DFT results

formula & space group & case & functional & remark & result \\
\hline
YIn6GaN8 & P3m1 & - & r2SCAN meta-GGA & - & formation energy -0.32 eV/atom \\
Mg4RbSb3 & P4/mmm & at p = 2 GPa & HSE06 hybrid DFT & - & minimum optical phonon frequency ω_min at the Γ point (imaginary modes negative) 54.33 cm-1 \\
RbLiCdO2 & C2/m & - & r2SCAN meta-GGA & without LO-TO splitting & ω_max(Γ) 510 cm-1 \\
F6SrZn2 & C2/m & under biaxial strain of +2.4% in the (001) plane & SevenNet-l3i5+D3(BJ) (machine-learned potential) & - & atomic volume 15.4 Å³/atom \\
AuGaZr & P6_3mc & - & HSE06 hybrid DFT & - & mean density of states in a window of roughly ±0.2 eV centred on E_F 0.225 states/eV per atom \\
MgPSe & Pmn2_1 & - & GGA-PBEsol & - & formation energy -0.44 eV/atom \\
LuS2Tl & R-3m & - & PET-OMAD-S (machine-learned potential) & - & incompressibility 50 GPa \\
Lu4SnC2Sb & P-6m2 & on the lattice of Sc4SnC2Sb & HSE12s & - & mean density of states in a window of roughly ±0.2 eV centred on E_F 0.239 states/eV per atom \\
Pt2CuZn & Pmmm & - & HISS+SOC & - & computed band gap E_g 0.00 eV \\
CaCu2S4Si & I-42m & - & r2SCAN+D4 & - & minimum optical phonon frequency ω_min at the Γ point (imaginary modes negative) 66.13 cm-1; ε_∞ (isotropic average) 6.206; polarization-averaged long-wavelength refractive index 2.491; birefringence n_∥ − n_⊥ relative to the optic axis -0.111 \\
Mo5Nb3 & P4/mmm & - & GGA-PBEsol & without LO-TO splitting & ω_max(Γ) 264 cm-1 \\
Cu3MoTi4 & P4/mmm & - & GGA-PBEsol & - & polycrystalline transverse sound velocity 2.560 km/s; Θ_D (elastic) 352.9 K \\
Ge2Mo3V3 & R32 & - & LAK & - & atomic volume 14.6 Å³/atom \\
GeSi & P-6m2 & at p = 6 GPa & GGA-PBEsol & - & atomic volume 19.9 Å³/atom \\
AlB3P4 & Cm & +1.6% biaxial strain in the (010) plane & CHGNet 0.3.0 (machine-learned potential) & - & atomic volume 13.8 Å³/atom \\
GaNiP & F-43m & - & r2SCAN meta-GGA & - & theoretical density 6.348 g cm⁻³; ⟨d_NN⟩ 2.384 Å; length of lattice vector a 5.504 Å; avg. NN distance at the Ga site (4 neighbors) 2.384 Å \\